VWSe3Te [P3m1] (on the lattice of TaWSe3Te) was studied in LDA, where its magnetic moment equals 0.12 μB/atom.
Pb2CdSn2S5 [R-3m] (-1.5% biaxial strain in the (0001) plane) was studied in WC, where its volume equals 23.8 Å³/atom.
BaSrPt2Ge6 [Amm2] was studied in HSE06, where its bulk modulus equals 87 GPa.
Within PBEsol, Ti6O [P-31m] (+1.2% uniaxial strain along [0001]) (remark: without LO-TO splitting) is found to have a highest zone-center phonon of 512 cm-1.
Within r²SCAN+rVV10, TiRuAl4 [Amm2] is found to have a formation energy of -0.48 eV/atom.
NiAuTe [P4/nmm] was studied in HISS, where its density of states within about 0.2 eV of the Fermi level equals 0.312 states/eV per atom.
Within PET-OMat-S+D3(BJ) (machine-learned potential), Al2B3N5 [Imm2] (at 9 GPa) is found to have a mean lattice thermal conductivity at 300 K of 118.6 W/(m K) and a mean lattice thermal conductivity at 300 K with a single isotope of each element of 123.0 W/(m K).
Within PET-OMat-S (machine-learned potential), PdAuCuSn2 [P3m1] is found to have a volume of 19.8 Å³/atom.
RbMg2BO3Br2 [R32] was studied in PBEsol, where its formation energy equals -2.32 eV/atom.
Within PET-OMAD-S (machine-learned potential), AuPbAs [P3m1] (on the lattice of AuSnAs) is found to have a lowest optical phonon at the zone centre (negative if imaginary) of 89.29 cm⁻¹.
Sr4CoCuAg2N2 [I4/mmm] was studied in HISS, where its calculated band gap equals 0.00 eV.
ZrAuAl [P63mc] (on the lattice of ZrAuGa) was studied in r²SCAN, where its resistivity times mean free path, ρλ (along c) equals 48.32 10⁻¹⁶ Ω m².
Within r²SCAN+rVV10, CuHfO3 [R3c] is found to have a magnetic moment of 0.20 μB/atom.
D022 VNi3 [I4/mmm] (+1.5% biaxial strain in the (001) plane) was studied in MEAM (force field), where its lowest optical phonon at the zone centre (negative if imaginary) equals 166.1 cm⁻¹.
Within PBEsol, Sr4Se3Te [I4/mmm] (on the lattice of Ba4Se3Te) is found to have a lowest optical phonon at the zone centre (negative if imaginary) of 56.32 cm⁻¹, a mean electronic relative permittivity of 5.287, a long-wavelength refractive index (mean over directions) of 2.299 and a birefringence (extraordinary less ordinary index) of -0.001.
Within r²SCAN-L, CdInAsS [R3m] (-0.75% uniaxial strain along [0001]) is found to have a calculated band gap of 0.37 eV.